Calculated properties

crystal & space group & system & theory & remark & E$_f$ [eV] \\
\hline
K2ThF6 & P-62m, hexagonal & neutral fluorine-site vacancy (VF) (10-fold site), 27-atom cell, from the pure elements & r2SCAN+D4 & doubtful: it includes the strain energy of another functional's geometry & 6.72 \\